With r²SCAN, we obtain for InTaO4 (#12) a lowest Γ-point phonon frequency excluding acoustic modes (imaginary reported as negative) of 69.05 cm⁻¹, an orientationally averaged electronic relative permittivity εr,∞ of 3.921 and an orientationally averaged refractive index in the long-wavelength limit of 1.980.

Calculations on MgCd3SeTe3 (#156) with PBEsol+D3(BJ) yield a lowest Γ-point phonon frequency excluding acoustic modes (imaginary reported as negative) of 21.79 cm⁻¹.

Calculations on Sc6O (#162) (-1.5% uniaxial strain along [0001]) with PBEsol yield a lowest Γ-point phonon frequency excluding acoustic modes (imaginary reported as negative) of 157.0 cm⁻¹.

Calculations on Ga2Al2N3P (#156) (+1.6% biaxial strain in the (0001) plane) with HSE06 yield a lowest Γ-point phonon frequency excluding acoustic modes (imaginary reported as negative) of 79.55 cm⁻¹.